DFT results

monoclinic Al$_3$Ga$_2$N$_5$ (#12) | r²SCAN+D3(BJ)-ATM (remark: doubtful) | hole effective mass (harmonic mean over directions) 0.703 mₑ
Sc3Te2Se2 (C2/m), (110) surface, 11.1 Å film | HISS | workfunction 3.98 eV